First-principles data

| crystal | case | functional | remark | result |
|---|---|---|---|---|
| O-site N near the a-HfO2/a-InGaZn4O7 interface | 1.7 Å into the amorphous HfO2 from interface 2, at a site bonded to 3 Hf | HSE06 | one site in one model; includes a wider rearrangement of the stack; not converged with the cell's size; this method missed its lab check | thermodynamic transition level ε(+5/-1) relative to the valence band maximum of amorphous InGaZn4O7 2.28 eV; depth of the (+5/-1) defect level below the conduction band edge of amorphous InGaZn4O7 0.20 eV; thermodynamic transition level ε(+5/-1) relative to the valence band maximum of amorphous HfO2 2.25 eV; depth of the (+5/-1) defect level below the conduction band edge of amorphous HfO2 3.31 eV |
| C_O-H complex near the a-Al2O3/a-InGaZn4O7 interface | 0.3 Å into the amorphous Al2O3 from interface 1 | HSE06 | one site in one model; a metastable level; this method missed its lab check | thermodynamic transition level ε(+2/+1) relative to the valence band maximum of amorphous InGaZn4O7 1.41 eV; thermodynamic transition level ε(0/-1) relative to the valence band maximum of amorphous InGaZn4O7 1.74 eV |